Simulation summary

crystal & symmetry & system & functional & remark & result \\
\hline
Zn$_{3}$AsCl$_{2}$I & Pm, monoclinic & - & DFT-r2SCAN & without LO-TO splitting & ω$_{max}$(Γ) 290 cm^-1 \\
Hf$_{2}$SnS$_{4}$TeSe & Cm, monoclinic & under +2.25% shear between [100] and [010] & HSE06+D3(BJ) & - & τ$_{shear}$ 0.364 GPa \\
Ti2ZnGa5 & Cmmm & - & DFT-r2SCAN & - & density of states within about 0.2 eV of the Fermi energy 0.532 states/eV per atom; Hill-averaged shear modulus G$_{H}$ 79.21 GPa; isotropic Young's modulus in the Voigt–Reuss–Hill (VRH) scheme 192.4 GPa; isotropic Poisson ratio (VRH) 0.214; aggregate compressional wave velocity V$_{P}$ 5.630 km/s; shear sound speed (polycrystalline) 3.395 km/s \\
Nb4CuAg & P4mm & - & DFT-PBEsol & - & mean atomic volume 16.5 A^3/atom \\
In5As4Sb & I-4m2 & +2.4% uniaxial strain along [001], other dimensions held & GFN1-xTB (tight binding) & without LO-TO splitting & ω$_{max}$(Γ) 226 cm^-1 \\
SrW$_{2}$Si$_{2}$C & P4/mmm, tetragonal & - & DFT-HSE06 & without LO-TO splitting & ω$_{max}$(Γ) 626 cm^-1 \\
Zr$_{3}$IrGa$_{5}$ & P$\bar{6}$2m, hexagonal & - & DFT-HSE06 & - & calculated bandgap 0.00 eV \\
Cs$_{3}$Au$_{3}$P$_{2}$ & R$\bar{3}$m, rhombohedral & - & DD-PBE0 & - & calculated smallest valence-to-conduction band gap at the same k-point 2.071 eV \\